Computed values

crystal, space group, method, compression modulus [GPa]
Cd3S2Te, P3m1, DFT (PBEsol), 52